Co(0001) (clean surface), surface Co atom (bonded to 9 Co, and to Al of the adsorbate; 0.1 Å below the adsorbate-free surface's top heavy atom; one of 2 alike) beside the adsorbed product of the step AlCl3 → AlCl2* + Cl*, coverage = 1.19/nm2 by r2SCAN ΔSCF on r2SCAN+rVV10 geometries (remark: its lab check passed, but had no case like this; the product may have lower forms; about the mean of a spin-split line) → cobalt 2p3/2 core-electron binding energy shift (ΔCEBE) from the same level in the substrate -0.03 eV, Co 2p3/2 CLS in the initial-state approximation, relative to the substrate peak -0.15 eV, final-state (screening) contribution to the Co 2p3/2 binding energy shift from the substrate line 0.12 eV
I-substituted ZnTe (F-43m, Te-site dopant fraction 6.25%, dopant concentration 1.1×10²¹ cm⁻³), regular array of uncharged dopant atoms, r2SCAN+rVV10-optimized cell of the undoped host, spin-orbit effects omitted by LAK on r2SCAN geometries (remark: not checked against measurements) → number of delocalised electrons contributed per dopant 1